Calculated properties

Formula	System	Functional	Remark	Result
the gas-phase dissociative electron attachment e⁻ + [AlMe2(OiPr)]2 → AlMe2(OiPr)⁻ + AlMe2(OiPr)	-	PBE0-D3(BJ)//ωB97X-D3(BJ)	not checked against measurements	thermochemical threshold energy at 0 K 2.57 eV
gaseous ReO2(NH2)	name: amidodioxorhenium	ωB97M-V//ωB97X-D3(BJ)	-	Re 5d share of the extra electron's orbital in the relaxed anion 71 %; O 2p share of the extra electron's orbital in the relaxed anion 16 %; Re 6s share of the extra electron's orbital in the relaxed anion 6 %; share of the extra electron's orbital in the relaxed anion that lies outside the free atoms' occupied shells 4 %; root-mean-square radius of the extra electron's orbital in the relaxed anion 1.4 Å
m-ZrO₂	Rh substitutional on Zr, total magnetization (μB): 0 for q = -1, 1 for q = -2	DD-r2SCAN	one charge is never the lowest (negative U); such values missed their lab check	vertical emission energy if radiative (electron capture at charge -1) 0.44 eV; vertical photoionization energy (electron release from charge -2) 3.11 eV
reaction hfac* + O* → CF3C(O)CC(CF3)O* + OH* on Cu(111)	hfac: hexafluoroacetylacetonate	harmonic transition-state theory on RPBE//rev-vdW-DF2	-	log10 of the forward rate constant in s⁻¹ (200 °C, per site at unit coverages) 4.5; log10 of the forward rate constant in s⁻¹ (300 °C, per site at unit coverages) 5.9; log10 of the forward rate constant in s⁻¹ (400 °C, per site at unit coverages) 6.8; log10 of the backward rate constant in s⁻¹ (300 °C, per site at unit coverages) 6.5